DFT results

BaCaTi2O6 (space group Fm-3m, No. 225), in the BaSrTi2O6 lattice by PBE => mean electron mass 0.56 m_e